a-InGaZnO$_{4}$ (cooling rate 3 K/ps), Zn atom (bonded to 5 O; 3.52 Å from the defect) at interstitial H (charge -1; as a hydroxyl; nearest metals Ga at 2.4 Å, Ga at 2.5 Å, Zn at 2.5 Å, Ga at 2.6 Å and In at 2.7 Å)
functional: LAK on r2SCAN geometries
remark: such values missed their lab check; a learned potential made the glass; metals trap two of the electrons, and in HSE06 such forms are almost never as stable as charge +1; includes a lasting rearrangement of the glass; the sign means little, as η is near 1
⁶⁷Zn quadrupolar coupling constant C_Q: 20.9 MHz